Computed values

L10 NiPt (P4/mmm), substitutional Na on the Ni site (Na_Ni), 1 in 16 | PET-OMat-S (machine-learned potential) | ΔE_sub: 0.9 eV
ZrNi2Si2 (I4/mmm), substitutional Ru on the Si site (Ru_Si), 1 in 10 | OFR2 (remark: doubtful: it includes the strain energy of another functional's geometry) | ΔE_sub: 2.6 eV
FeAs4 (C2/m), substitutional S on the As site (S_As) (next to 3 As and 1 Fe), 1 in 24 | HSE06 (remark: doubtful: the reference from which the result counts may be unsound) | ΔE_sub: 1.0 eV
NbAs (I41md), substitutional Cd on the As site (Cd_As), 1 in 18 | SevenNet-0+D3(BJ) (machine-learned potential) | ΔE_sub: 2.5 eV